Relaxed structures from a DFT study of the etch step *Ga + *OH + HI(g) → *Ga-I + H2O(g) (HI turning OH into H2O) on GaN(0001), with OH on three in four of the top Ga atoms and H2O on the rest

They can include metastable forms and reference structures, such as a clean host or a free molecule. Learned potentials proposed many of the starting structures, and made any amorphous part.

A slab (Ga48H23IN48O11), relaxed in r2SCAN+rVV10 with the first 57 atoms held:
131
Lattice="11.0056 0 0 -5.5028 9.5311 0 0 0 27.5" pbc="T T F"
H 1.828 0.011 6
H -0.904 1.588 6.001
H 1.827 3.166 6.001
H 7.331 3.188 6
H 4.599 4.765 6.001
H 7.33 6.343 6
H 1.828 6.365 6.001
H -0.904 7.942 6.001
H 1.828 9.52 6.001
N 7.339 0.003 7.021
N 4.586 1.588 6.954
N 10.085 1.588 7.021
N 1.836 3.18 7.021
N 7.339 3.174 7.02
N -0.917 4.766 6.954
N 4.582 4.765 7.021
N -3.667 6.357 7.02
N 1.836 6.351 7.021
N -0.921 7.942 7.021
N 4.586 7.943 6.954
N -3.667 9.528 7.02
Ga 3.708 0.068 7.604
Ga 0.917 1.588 7.64
Ga 6.341 1.589 7.604
Ga 3.708 3.109 7.604
Ga -1.795 3.245 7.604
Ga 0.839 4.766 7.604
Ga 6.42 4.765 7.64
Ga -1.795 6.286 7.604
Ga 3.708 6.422 7.604
Ga 0.917 7.943 7.641
Ga 6.342 7.943 7.604
Ga 3.708 9.463 7.603
N 3.668 0 9.56
N 9.171 0 9.56
N 0.917 1.589 9.56
N 6.42 1.589 9.56
N -1.834 3.177 9.56
N 3.668 3.177 9.56
N 0.917 4.766 9.56
N 6.42 4.766 9.56
N -1.834 6.354 9.56
N 3.668 6.354 9.56
N -4.586 7.943 9.56
N 0.917 7.943 9.56
Ga 1.834 0 10.198
Ga 7.337 0 10.198
Ga -0.917 1.589 10.198
Ga 4.586 1.589 10.198
Ga 1.834 3.177 10.198
Ga 7.337 3.177 10.198
Ga -0.917 4.766 10.198
Ga 4.586 4.766 10.198
Ga -3.669 6.354 10.198
Ga 1.834 6.354 10.198
Ga -0.917 7.943 10.198
Ga 4.586 7.943 10.198
N -0.916 1.604 12.134
N 4.586 1.592 12.146
N 1.833 3.177 12.146
N 7.338 3.163 12.142
N 4.589 4.769 12.137
N -3.66 6.343 12.136
N 1.827 6.352 12.146
N -0.913 7.94 12.149
N 4.586 7.954 12.131
N -3.67 9.527 12.128
N 1.824 9.522 12.144
N -0.917 4.774 12.155
Ga 3.665 0 12.784
Ga 9.168 0.018 12.768
Ga 0.916 1.577 12.779
Ga 6.417 1.578 12.811
Ga -1.836 3.187 12.803
Ga 3.671 3.18 12.781
Ga 0.913 4.764 12.802
Ga 6.43 4.754 12.778
Ga -1.834 6.36 12.814
Ga 3.668 6.366 12.761
Ga -4.58 7.933 12.766
Ga 0.916 7.937 12.818
N 3.653 0.005 14.712
N 9.177 0.033 14.696
N 0.925 1.569 14.706
N 3.672 3.202 14.741
N 6.427 4.74 14.704
N 3.683 6.383 14.698
N 6.424 7.921 14.696
N 6.407 1.558 14.767
N -1.84 3.199 14.751
N 0.918 4.753 14.773
N -1.842 6.367 14.782
N 0.921 7.918 14.77
Ga 1.833 3.147 15.315
Ga 4.607 4.789 15.284
Ga 4.597 7.979 15.267
Ga -0.906 1.609 15.375
Ga 4.566 1.583 15.376
Ga 7.328 3.154 15.409
Ga -0.925 4.774 15.409
Ga 1.867 6.345 15.396
Ga 7.31 6.339 15.384
Ga -0.925 7.975 15.404
Ga -3.673 9.51 15.368
Ga 1.858 9.511 15.399
O -0.612 1.692 17.173
O 4.271 1.688 17.199
O 1.96 2.821 17.219
O 7.387 3.21 17.223
O 4.636 5.062 17.188
O 2.331 6.195 17.177
O 6.945 6.285 17.197
O 4.66 8.229 17.185
O -0.959 8.391 17.196
O -3.947 9.388 17.188
O 2.258 9.393 17.189
H 2.834 2.293 17.378
H 3.779 5.569 17.394
H 5.466 5.619 17.373
H 3.831 8.744 17.42
H 5.502 8.754 17.388
H 1.171 2.286 17.489
H 4.321 0.782 17.552
H 9.617 2.028 17.639
H 6.646 2.739 17.623
H 7.443 5.559 17.605
H -3.316 8.76 17.567
H 1.627 5.833 17.733
H 1.548 8.983 17.696
H -0.87 7.613 17.763
I -0.824 4.994 18.008
